Calculated properties

crystal; space group; case; theory; remark; result
Zr2N2Te; P-3m1, trigonal; -; PET-OMAD-S (machine-learned potential); -; θ_D from elastic constants 419.4 K
SnSSe; P63mc, hexagonal; +3% (0001) biaxial strain, out-of-plane dimension fixed; PET-OMat-S+D3(BJ) (machine-learned potential); without LO-TO splitting; top zone-centre optical mode 295 cm^-1